HfAl [P-6m2, No. 187], on the lattice of TiAl | PBE (remark: without LO-TO splitting) | highest optical phonon frequency at Γ: 367 cm-1
MnFePt2 [Pmmm, No. 47] | MACE-MPA-0 (machine-learned potential) (remark: not the ground state; without LO-TO splitting) | highest optical phonon frequency at Γ: 229 cm-1
B2 ZrRu [Pm-3m, No. 221] | revPBE (remark: without LO-TO splitting) | highest optical phonon frequency at Γ: 184 cm-1
AlCu [P4/mmm, No. 123], -2% biaxial strain in the (110) plane | PBE (remark: without LO-TO splitting) | highest optical phonon frequency at Γ: 266 cm-1
Ca2TiSnO6 [P4mm, No. 99] | rVV10 (remark: without LO-TO splitting) | highest optical phonon frequency at Γ: 806 cm-1
Cd6S5Te [P3m1, No. 156] | PBEsol (remark: without LO-TO splitting) | highest optical phonon frequency at Γ: 295 cm-1
Li2Cu [R3m, No. 160] | PET-OMAD-S (machine-learned potential) (remark: without LO-TO splitting) | highest optical phonon frequency at Γ: 355 cm-1
GeSe, sheet | PBEsol (remark: without LO-TO splitting) | highest optical phonon frequency at Γ: 239 cm-1